First-principles data

Q: What does optB88-vdW//rev-vdW-DF2 give for SiH4 adsorbed on the Ru (10-11) facet (remark: the same calculation in rev-vdW-DF2 missed its lab check on binding energies; some starts fell apart, so it may be short-lived)?
A: The harmonic Gibbs free energy of adsorption at 10 Pa and 200 °C is -1.11 eV, the harmonic Gibbs free energy of adsorption at 10 Pa and 300 °C is -0.90 eV and the harmonic Gibbs free energy of adsorption at 10 Pa and 400 °C is -0.70 eV.